First-principles data

| compound | space group | system | method | V/N [Å³/atom] |
|---|---|---|---|---|
| ZrIr2Au | P4/mmm | +2% uniaxial strain along [001] | DFT-r2SCAN | 16.3 |